Calculated properties

An O atom (bonded to 1 In and 2 Ga; 3.64 Å from the defect) at an O vacancy holding one H (charge -1; as H on metal; the missing O was bonded to 1 In and 2 Ga; nearest metals Ga at 1.8 Å, In at 2.1 Å, Ga at 2.7 Å, In at 3.2 Å and Zn at 3.3 Å) in amorphous oxide with a metal composition of In:Ga:Zn = 2:1:1 was studied in r²SCAN (remark: not checked against measurements; a learned potential made the glass; it may ionize in a larger cell; metals trap two of the electrons, and in HSE06 such forms are almost never as stable as charge +1; includes a lasting rearrangement of the glass; without the cell's charged background, about 0.2 eV higher per unit of positive charge; with the core hole its sign may differ), where its O 1s binding energy shift in the initial-state approximation, relative to the O mean in the pristine film equals 0.17 eV and its O 1s BE shift (initial state only, same atom, defective minus pristine) equals 0.27 eV.

the aqueous conversion of [In(C3H6NO2)(H2O)4]²⁺ (octahedral, singlet, ligand bound by 1 amine N and 1 carboxyl O) to [In(C3H7NO2)(OH)(H2O)4]²⁺ (octahedral, singlet, ligand bound by 1 carboxyl O, protonated at amine N) (balanced by liquid water; ligand, in any protonation state: L-alaninate) was studied in LC-ωPBE-D3(BJ)/SMD//B3LYP-D4 with no outer waters (remark: not checked against measurements), where its standard-state Gibbs free energy change (25 °C) equals 9.7 kJ/mol.

the formation of SiI* and Me-amd* from SiIN(C(CH₃)(NCH₃))(CH₃)* on the Ni-terminated (100) facet of δ-Ni₂Si (indexed with b < a < c) (Me-amd: N,N'-dimethylacetamidinate) was studied in RPBE//rev-vdW-DF2 (remark: an adsorbate has partly split), where its activation energy from the adsorbed reactant equals 0.54 eV.

Within harmonic transition-state theory on r2SCAN+rVV10//rev-vdW-DF2, N₂O* → N₂* + O* on Ru(0001) precovered with 7.9 CO/nm² (1.02 nm² surface supercell) (remark: the same calculation in rev-vdW-DF2 missed its lab check on clean surfaces' barriers) is found to have a base-10 logarithm of the forward reaction rate constant in s⁻¹ at 200 °C of 9.3, a base-10 logarithm of the forward reaction rate constant in s⁻¹ at 300 °C of 10.0, a base-10 logarithm of the forward reaction rate constant in s⁻¹ at 400 °C of 10.5, a log10(k_rev/s⁻¹) at 300 °C, per site at unit coverages of -14.6 and a common logarithm of the reaction probability per surface collision from the gas phase at 300 °C, layer blocking not included of 0.0.

CH₃CH(CH₃)CH₃ formation on Al/Rh-terminated RhAl(110) via Al(CH₃CH(CH₂)CH₃) + H → Al + CH₃CH(CH₃)CH₃ (all species adsorbed) was studied in rev-vdW-DF2 (remark: this method puts whole depositions too far uphill), where its reaction energy with each species adsorbed separately equals 0.44 eV.

NO/Al₃Ti(110) (Al-terminated) was studied in detailed balance with unit sticking on r2SCAN+rVV10//rev-vdW-DF2 (remark: the same calculation in rev-vdW-DF2 missed its lab check on binding energies), where its log10 of the thermal desorption rate constant k_des in s⁻¹ at 200 °C equals -14.5, its log10 of the thermal desorption rate constant k_des in s⁻¹ at 300 °C equals -9.0 and its log10 of the thermal desorption rate constant k_des in s⁻¹ at 400 °C equals -5.1.

amorphous Co80Si20 (melt-quenched, begun with parallel moments) was studied in LDA on PBEsol geometries (remark: a learned potential made the glass), where its density of states at the Fermi level equals 1.1 states/(eV atom).

N occupying the oxygen site in amorphous 3:2:1 In-Ga-Zn oxide (host O site with Ga/Zn/In/In neighbours originally at 1.89/1.94/2.18/2.49 Å) was studied in HSE06 (remark: a learned potential made the glass; not checked against measurements, and a related check on crystals missed; a single hole may be bound too weakly; one site in one model), where its effective U of the defect equals 0.00 eV.

Within transition-state theory on r2SCAN+rVV10, the reaction Si-O + H2 → Si-H + H-O of one molecule with one Si-O bond in organosilicate glass (SiCOH) with one methyl group to each Si (modelled as Si22C22O33H66) (at one 1.64 Å bond picked as typical, with the attacked Si bonded to 2 O and 2 C, and the leaving O to 2 Si at an angle of 149° to the bond) (remark: not checked against measurements; the glass is a bond-switching model; no tunnelling or back reaction) is found to have a pre-exponential factor including the ZPE term at 25 °C (log10 of the value in s⁻¹) of 11.0, a log10 of the first-order rate constant in s⁻¹ at 400 °C for a molecule adjacent to the bond of -9.2, a log10 of the number of reactions per bond per second at 400 °C when equilibrated with the gas at 1 bar of -14.0, a pre-exponential factor including the ZPE term at 400 °C (log10 of the value in s⁻¹) of 10.8, a log10 of the first-order rate constant in s⁻¹ at 900 °C for a molecule adjacent to the bond of -0.9 and a log10 of the number of reactions per bond per second at 900 °C when equilibrated with the gas at 1 bar of -5.1.

Within rev-vdW-DF2, Al(CH₃)I* → AlI* + CH₃* on Al-terminated Al₃Ta(110) (remark: this method puts whole depositions too far uphill; the surface itself rearranges) is found to have a reaction energy with each species adsorbed separately of 0.59 eV.

SrPdIn4 [Cmcm] (r2SCAN structure, axes a < c < b) was studied in LAK + Boltzmann transport with a constant mean free path (remark: the same calculation in r2SCAN missed its lab check; a component's sign depends on the scattering that is assumed), where its low-field ordinary Hall constant at 295 K for a field applied along the a direction (positive if hole-like) equals 1.25 ×10⁻¹⁰ m³/C, its 295 K ordinary Hall coeff. (low field, B along b, − for electrons, + for holes) equals 1.07 ×10⁻¹⁰ m³/C, its ordinary Hall coefficient R_0 in the low-field limit (T = 295 K, H ∥ c, negative for electrons) equals 1.76 ×10⁻¹⁰ m³/C and its low-field ordinary Hall constant at 295 K, averaged over field directions (positive if hole-like) equals 1.36 ×10⁻¹⁰ m³/C.

Gallium vacancies in rhombohedral ZnInGaO₄ [R3m] (ordered approximant, 1e20 defects/cc, each with charge -3, excl. free-carrier scattering, directional avg.) was studied in r2SCAN + T-matrix and Boltzmann transport (remark: this method missed its lab check on dopants that give free carriers; the defect's scattering is probably a little low; the real, disordered material conducts heat much less well; a lower structure may have been missed; this charge state may not be the stable one), where its phonon thermal conductivity at room temperature with mean free paths limited to 20 nm by boundary scattering equals 4.41 W/(m·K), its phonon thermal conductivity at room temperature with mean free paths limited to 100 nm by boundary scattering equals 7.02 W/(m·K) and its phonon thermal conductivity at room temperature with mean free paths limited to 1000 nm by boundary scattering equals 11.4 W/(m·K).

the gas-phase ion-pair formation e⁻ + SiCl3(NMe2) → SiCl3⁻ + NMe2⁺ + e⁻ was studied in CCSD(T)//ωB97X-D3(BJ) (remark: not checked against measurements; a ground state's spin is unsure; the ion is taken intact, though it has a lower isomer), where its E_th (thermochemical, 0 K) equals 10.28 eV.

Within LDA, wurtzite-structure Al₀.₈₃Sc₀.₁₇N with 2.08% of its cation sites occupied by Gd (cell and ions relaxed to zero stress, single Al₃₉Sc₈GdN₄₈ SQS cell) (remark: not checked against measurements) is found to have a lattice constant a of 3.175 Å and a lattice parameter c of 4.981 Å.

An In atom (bonded to 7 O; to 6 O without the defect; 3.90 Å from the defect) at an O vacancy holding one H (charge -1; as H on metal; the missing O was bonded to 3 In; nearest metals In at 2.1 Å, In at 2.2 Å, In at 2.4 Å, Ga at 2.9 Å and In at 3.5 Å) in amorphous oxide with a metal composition of In:Ga:Zn = 10:1:1 was studied in LAK on r2SCAN geometries (remark: such values missed their lab check, which had only other elements; a learned potential made the glass; it may ionize in a larger cell; metals trap two of the electrons, and in HSE06 such forms are almost never as stable as charge +1; includes a lasting rearrangement of the glass), where its ¹¹⁵In quadrupolar coupling constant C_Q equals 135 MHz.

Within RPBE//rev-vdW-DF2, the formation of MoNBr* and HBr* from Mo(HBr)NBr* on the Mo/N-terminated (001) facet of β-phase Mo₂N is found to have an activation energy from the adsorbed reactant of 0.39 eV.

Within transition-state theory on HSE06-D3(BJ)//r2SCAN+rVV10, the etch step (*O)2SiF2 + CHF3(g) → (*O)SiF3 + *OCHF2 (CHF3 breaking the Si-O back bond; once the site has reacted with 1 HF) on α-cristobalite SiO₂(101) with a surface fluorine density of 4.9 nm⁻² (1.63 nm² supercell) (remark: r2SCAN+rVV10 missed its lab check on barriers) is found to have a log10 of the reaction rate per free site in s⁻¹ from the gas phase at 1 Torr and 25 °C of -45.5, a log10 of the reaction rate per free site in s⁻¹ from the gas phase at 1 Torr and 250 °C of -25.4, a log10 of the reaction rate per free site in s⁻¹ from the gas phase at 1 Torr and 600 °C of -14.4, a common logarithm of the rate coefficient in s⁻¹ for crossing the barrier from the adsorbed state at 25 °C of -37.3 and a common logarithm of the rate coefficient in s⁻¹ for crossing the barrier from the adsorbed state at 250 °C of -16.3.

Within r2SCAN-D4//PBE0-D3(BJ), the gas-phase reaction RhO2 → Rh + O2 (remark: not checked against measurements; spin-orbit coupling is treated only roughly; a ground state's spin is unsure) is found to have an enthalpy change for the reaction at 298 K of 377.4 kJ/mol.

Si on Hf's site in HfO2 [Pca21] (charge -1, spin 1/2, about C1 symmetry, nucleus: O with 1 Si at 1.71 Å and 2 Hf at 2.11 to 2.23 Å, 1.71 Å from the atom with the most spin) was studied in HSE06 (remark: the electron may be partly the host's own), where its principal component of A(¹⁷O) with the smallest absolute value equals -44.7 MHz, its intermediate-magnitude principal value of the ¹⁷O hyperfine tensor equals -45.6 MHz, its principal component of A(¹⁷O) with the largest absolute value equals -68.3 MHz and its core-polarization contribution to the ¹⁷O isotropic hyperfine coupling constant equals 5.09 MHz.

orthorhombic Zr₂CuGe₄ [Cmcm] (crystal structure from r2SCAN, cell edges c, a, b in order of increasing length) was studied in r2SCAN with spin–orbit coupling, where its specific Sharvin conductance, (111) plane equals 0.344 ×10¹⁵ S/m².

a free pair of neutral aluminum and iron atoms (vs. E_cm, classical scattering on the repulsive part of V(r), lowest state found) was studied in scalar-relativistic r2SCAN (remark: not checked against measurements), where its momentum transfer cross-section σ_mt at a collision energy of 100 eV equals 2.87 Å², its momentum transfer cross-section σ_mt at a collision energy of 300 eV equals 1.70 Å², its momentum transfer cross-section σ_mt at a collision energy of 1000 eV equals 0.799 Å² and its momentum transfer cross-section σ_mt at a collision energy of 3000 eV equals 0.364 Å².

Within B3LYP-D4/C-PCM, the second transition state in the aqueous cleavage of the Si-N bond of Si(NHSiH3)2F-NHSiH3 (a cluster model of silicon nitride) by H3PO4 (3 further explicit waters, etchant at 1 mol/L, associative path; at this point: H transfer) is found to have a length of the Si–N bond to the leaving group of 1.751 Å and an absolute value of the imaginary frequency of 569 cm^-1.

Within HSE06, substitutional Y on the S site in freestanding 2H-WS₂ monolayer (remark: a lower bound, as the guest's own compounds aren't counted; not checked against measurements) is found to have a formation enthalpy of the neutral defect, ΔH_f(q = 0), W-rich, Y chemical potential set by hcp Y of 0.59 eV and a formation enthalpy of the neutral defect, ΔH_f(q = 0), S-rich, Y chemical potential set by hcp Y of 1.96 eV.

Within scalar-relativistic r2SCAN, a free pair of neutral manganese and technetium atoms (lowest state found, impact parameter b = 0, vs. E_cm) (remark: not checked against measurements) is found to have a distance of closest approach r_0 at E = 300 eV of 0.795 Å, a distance of closest approach r_0 at E = 1000 eV of 0.596 Å and a distance of closest approach r_0 at E = 3000 eV of 0.4146 Å.

Within ωB97M-V//PBE0-D3(BJ), the gas-phase reaction GeCl3(OH) → GeCl3 + OH (remark: not checked against measurements) is found to have a bond dissociation enthalpy at 298 K of 402.5 kJ/mol, a ΔG (298 K, 1 bar) of 358 kJ/mol, a ΔG (500 K, 1 bar) of 328 kJ/mol and a ΔG (700 K, 1 bar) of 297 kJ/mol.

H2O adsorbed on bare α-Al2O3(0001) (coverage 0.73 per nm², intact) was studied in r2SCAN+rVV10, where its deformation energy of the surface equals 0.22 eV, its adsorbate distortion energy equals 0.01 eV, its interaction energy of the strained adsorbate and surface in the distortion/interaction analysis equals -1.66 eV, its ΔE_c,nl on adsorption (nonlocal dispersion term) equals -0.10 eV, its ΔZPVE upon adsorption equals 0.11 eV and its highest harmonic wavenumber of the adsorbate equals 3767 cm^-1.

A Wᵢ center in C-type Y₂O₃ was studied in DD-RSH-CAM (remark: a lower state may be missing; spin-orbit coupling matters here, and is left out; less sure for a partly filled d or f shell; the host's gap may be too wide; this method missed its lab check), where its (4+/3+) thermodynamic transition level above the valence band edge equals 3.04 eV, its (4+/3+) thermodynamic transition level below the conduction band edge equals 4.04 eV, its (+/0) thermodynamic transition level above the valence band edge equals 5.49 eV and its (+/0) thermodynamic transition level below the conduction band edge equals 1.59 eV.

Within LAK on r2SCAN geometries, a Zn atom (bonded to 4 O at 1.91 to 2.10 Å) in amorphous oxide with a metal composition of In:Ga:Zn = 5:1:6 (quenched structure 4, no defects) (remark: such values missed their lab check; a learned potential made the glass) is found to have a zinc-67 quadrupolar coupling C_Q of -22.1 MHz.

Within PBE0-D3(BJ)/SMD//B3LYP-D4 with no outer waters, the aqueous equilibrium [Ru(H2O)6]³⁺ + C2F3O2⁻ ⇌ [Ru(C2F3O2)(H2O)5]²⁺ + H2O (ligand, in any protonation state: trifluoroacetate) (remark: the same calculation in ωB97M-V/SMD missed its lab check; the method's mean absolute error on like measurements is 8.8 log units) is found to have a log10 K_assoc at T = 25 °C of 9.2.

Within r2SCAN+rVV10, the reaction Zr(NH2)* + 3 F* → Zr vacancy + ZrF3(NH2)(g) at a top Zr atom (originally bonded to 6 F) on ZrF₄ (β polymorph), (100) surface (surface unit cell of 1.54 nm²) (remark: not checked against measurements) is found to have a desorption energy (E_des) of the etch product of 3.83 eV.

Within RPBE//rev-vdW-DF2, the step in which adsorbed CH₃C(CH₃)NC(CH₃)NC(CH₂)CH₂ and adsorbed O react to give adsorbed CH₃C(CH₂)NC(CH₃)NC(CH₂)CH₂ and adsorbed OH on Cu(111) (remark: not checked against measurements) is found to have a reaction energy with each species adsorbed separately of -0.02 eV.

Within r²SCAN, rock-salt GaN co-doped with 16.7 at.% Mg and 16.7 at.% Hf (cation basis) (cell and ions relaxed to zero stress, single Ga₃₂Mg₈Hf₈N₄₈ SQS cell) (remark: the same calculation in r2SCAN+rVV10 missed its lab check) is found to have a total energy difference with respect to the wurtzite phase of 449.5 meV per formula unit.